* amorphous Al₂O₃ with 7.2 × 10¹⁴ F atoms/cm², HfCl4 adsorbed on a full inhibitor layer of (dimethylamino)trimethylsilane (bound by SiMe3(NMe2) → SiMe3(NMe2)*; 0.9 per nm²), A = 1.11 nm² per cell: r2SCAN+rVV10 (remark: one patch of a glass that a learned potential made; the slab has a lower form) minimum Hf(molecule)–F(surface) distance 2.26 Å, height of the precursor's Hf relative to the undisturbed layer's topmost non-H atom -1.3 Å, adsorbate net charge from Bader analysis -0.05 e
* amorphous HfO2 with 6.7 F per nm², tetrakis(ethylmethylamido)hafnium adsorbed, 1.19 nm² cell: r2SCAN+rVV10 (remark: crowded by its periodic images; one patch of a glass that a learned potential made; the slab has a lower form) minimum Hf(molecule)–F(surface) distance 2.26 Å, minimum N(molecule)–Hf(surface) distance 2.37 Å, maximum adsorption-induced Hf–N bond stretching in the molecule 10 %, adsorbate net charge from Bader analysis 0.19 e